Computed values

[r2SCAN] YIr3Si2 [P6/mmm]: shear modulus of elasticity = 127 GPa, Young's modulus = 320 GPa, Poisson's coefficient ν = 0.26, mass density = 12.4 g/cm³, bulk modulus = 223 GPa, AU = 0.09
[r2SCAN] Sr3Mn2N4 [Pnna]: shear modulus of elasticity = 44.2 GPa, Young's modulus = 114 GPa, Poisson's coefficient ν = 0.29, mass density = 5.08 g/cm³, bulk modulus = 88.0 GPa, AU = 0.68